Y12Ni6In in Im-3 / DFT (r2SCAN) / net moment: 0.1 μB/atom
La$_{2}$Pd$_{3}$Zn$_{4}$Ga in P-4m2, No. 115 / DFT (r2SCAN) / field gradient Vzz (La): 3.63 ×10²¹ V/m² / field gradient's asymmetry (La): 0.33 / quadrupole coupling size (La): 18.1 MHz / highest NQR line (La): 3.83 MHz / field gradient Vzz (Ga): -5.72 ×10²¹ V/m² / field gradient's asymmetry (Ga): 0.00